DFT results

According to ωB97M-V/SMD//B3LYP-D4 with no outer waters, aqueous [MoO2(C6H5O)(OH)(H2O)2] (distorted octahedral, singlet, ligand bound by 1 phenolic O; ligand, in any protonation state: phenolate) has a Wiberg bond order from Mo to the ligand's phenolic O of 0.67, a minimum Wiberg index of the Mo=O bonds of 1.70, a maximum Mo–O(oxo) Wiberg bond index (WBI) of 1.73, a Wiberg bond index (WBI) between Mo and the hydroxo ligand of 0.74, a lowest Mo–OH2 Wiberg bond index of 0.17 and a largest Mo–O(water) Wiberg bond index of 0.18.
At the ωB97M-V/SMD//B3LYP-D4 with no outer waters level, aqueous-phase [MoO3(C6H5O)]− (tetrahedral, singlet, ligand bound by 1 phenolic O; ligand, in any protonation state: phenolate) shows a Wiberg bond order from Mo to the ligand's phenolic O of 0.66 and a Mo–O(oxo) Wiberg bond order of 1.50.